Calculated properties

A sheet of Mo2Te3S (+2.4% biaxial strain in its plane) was studied in r2SCAN (remark: doubtful), where its ionisation energy equals 4.9 eV.